Calculated properties

RbCdGeAs2 [P-1], (110) surface, 12.5 Å film by LDA → calculated min. direct gap 0.808 eV
ordered FeNi5As0.5P0.5 [I4/mmm, tetragonal] by HSE06 → density of states N(E) averaged over approximately EF ± 0.4 eV 0.208 states/eV per atom, spin polarization near the Fermi level -7.89 %, highest spin magnetic moment among all atomic sites 3.595 Bohr magnetons
MoRh2Ni [Amm2, orthorhombic] by r2SCAN → volume 13.3 A^3/atom
Hf4ZrRh [P4/mmm, tetragonal], (110) slab, 4.5 Å film by PBEsol → density of states N(E) averaged over approximately EF ± 0.2 eV 1.056 states/eV per atom
ordered W0.75Mo0.25 [Fm-3m, cubic], Re_{W} (next to 8 W), 1 in 24 by BEEF-vdW (remark: doubtful) → density of states N(E) averaged over approximately EF ± 0.4 eV 0.585 states/eV per atom
NbMoSeTe3 [P3m1, trigonal], F_{i}⁰, 24-atom cell by optB86b-vdW → density of states N(E) averaged over approximately EF ± 0.4 eV 0.533 states/eV per atom, net μ_spin per cell 0.003 Bohr magnetons, highest spin magnetic moment among all atomic sites 0.001 Bohr magnetons
Zr8Ga3Co [P422, tetragonal] by r2SCAN → B0 114 GPa
Nb4Sn3 [I4/mmm, tetragonal], (101) slab, 3.5 Å film by HISS (remark: doubtful: it includes the strain energy of another functional's geometry) → surface formation energy 1.85 J m⁻²